DFT results

Sc-Fe-Ir compound Sc2Fe3Ir (space group R-3m), neutral scandium-on-iron antisite defect, 24-site supercell, all Δμ = 0 relative to the elemental phases; DFT-r2SCAN; formation energy 1.01 eV
TaTiMo2Al12 (space group I4/mmm), neutral Ta-on-Mo antisite, 32-atom cell; r²SCAN+rVV10; density of states within about 0.4 eV of the Fermi level 0.256 states/eV per atom
Ge15Si (space group Cm), neutral vacancy on the germanium sublattice (site 13 of 15), 64-site supercell; DFT-r2SCAN; theoretical gap between filled and empty levels 0.000 eV
orthorhombic BiMnO3, (001) slab, film thickness 5.4 Å; DFT-PBEsol; density of states within about 0.2 eV of the Fermi level 0.144 states/eV per atom; spin polarisation near the Fermi level 100 %; largest spin moment on one atom 3.175 μB